Computed values

Within rev-vdW-DF2, the band of the Si-O stretch of OH bonded to Si (mixed with the motion of the slab's own bonds; one mode per cell) at the reacting site before the step O-MoCl4* + H2S → O-MoCl3(SH)* + HCl (earlier: MoCl5 binds at O-H and loses Cl as HCl) on OH-terminated α-cristobalite SiO2(101) with 4.9 single Si-OH groups per nm² (1.6 nm² surface cell) (remark: not checked against measurements) is found to have an infrared intensity (per cell, field normal to the surface) of 14 km/mol.
Within DFT-PBEsol, the band of the rock of CH3 bonded to Ru and Si (mixed with the rock of CH3 bonded to Si; the highest in wavenumber of 3 such; one mode per cell) at the reacting site after the step SiHMe3 → SiMe3* + H* on pristine Ru(0001) slab (1.0 nm² surface cell) (remark: not checked against measurements; the product may have lower forms) is found to have an infrared intensity (per cell, field normal to the surface) of 35 km/mol.